First-principles data

PBEsol ΔSCF on r2SCAN+rVV10 geometries run on hydroxylated anatase TiO2(001), with 4.7 terminal OH per nm², F atom (bonded to Cl) of intact adsorbed ClF3, coverage 0.78 per nm² (remark: its lab check passed, but had no case like this; the real surface's full reconstruction is left out; partly dissociated, with a bond stretched by over 18%; less sure, as electrons probably drifted into a level that the hole pulls down) finished: F 1s BE (vs. E_vac of the adsorbate-free surface, one-point calibration to experiment) = 689.53 eV
rev-vdW-DF2 run on (101)-oriented alpha-cristobalite SiO2 with 4.9 Q3 Si-OH surface sites per nm², band of the Si-O stretch of OH bonded to Hf and Si (one mode per cell) at the reacting site before the step O-HfCl3* + H2Se → O-HfCl2(SeH)* + HCl (earlier: HfCl4 binds at O-H and loses Cl as HCl), 1.6 nm² cell (remark: such values missed their lab check in r2SCAN+rVV10; less sure, as it couples to atoms that were held) finished: band position (harmonic approximation) = 800 cm⁻¹
RPBE//rev-vdW-DF2 run on cyclo-CH(CH2CH3)CH2CH2CH2CH2 adsorption structure on Ir(100) (remark: the same calculation in rev-vdW-DF2 missed its lab check) finished: adsorption energy, with more negative values meaning stronger binding = 0.36 eV, formation energy (reference species: CH4(g), H2(g)) = 6.03 eV
DFT-r2SCAN run on extra O atom at an interstitial site near the amorphous Al2O3/amorphous SiO2 interface, 2.6 Å into the amorphous Al2O3 from interface 1, bonded to 1 Al + 1 Si at charge +1, bonded to 1 Al + 1 Si at charge -2, Fermi level at the VBM of amorphous Al2O3, against O2 molecules (remark: one site in one model; the defect moves or rebonds away from this site; not checked against measurements) finished: E_f (q = +1) = 1.26 eV, E_f (q = 0) = 1.49 eV